First-principles data

crystal & case & method & remark & result \\
\hline
clean Ru(0001) & reaction [C4H7O]* + MoO2Cl2 → Cl* + [C4H7O]MoO2Cl* at a full inhibitor layer of butanal (bound by butanal → C4H7O* + ½ H2; 3.8 per nm²), 1.57 nm² cell, gas at 10 Pa & transition-state theory on rev-vdW-DF2//r2SCAN+rVV10 & not checked against measurements; from a constrained structure, not a true saddle; with estimated vibrations & log10 of the rate constant of the reverse reaction in s⁻¹ at 400 °C 11.9 \\
amorphous Si3N4 with 4.3 NH2 and 4.3 NH per nm² & Mo(CO)6 adsorbed on a full inhibitor layer of octylphosphonic acid (bound by OctPO3H2 + NH2* → PC8H18O3* + NH3; 4.3 per nm²), less one molecule per cell,, 1.16 nm² cell & transition-state theory on rev-vdW-DF2//r2SCAN+rVV10 & not checked against measurements; one patch of a glass that a learned potential made; the reference layer relaxed to a lower form; the slab has a lower form; with estimated vibrations & log10 of the rate coefficient for molecular desorption in s⁻¹ at 150 °C 12.6 \\